Compound & Case & Theory & Result \\
\hline
hydroxylated monoclinic HfO$_2$($\bar{1}$11) with 2.3×10¹⁴ cm⁻² terminal and 2.3×10¹⁴ cm⁻² bridging OH groups & reaction OH* + MeSO3H → O3SMe* + H2O (surface group's replacement), 1.31 nm² surface cell & r2SCAN+rVV10 & d(Hf-O) of the new bond, product 2.21 Å \\
hydroxylated m-ZrO$_2$($\bar{1}$11) slab carrying 4.5 bridging OH per nm² & reaction O-H* + Hf(NEtMe)4 → O-Hf(NEtMe)3* + HNEtMe (Hf(NEtMe)4 = tetrakis(ethylmethylamido)hafnium), 1.33 nm² supercell & r2SCAN+rVV10 & d(Hf–O) of the new bond in the product 1.91 Å \\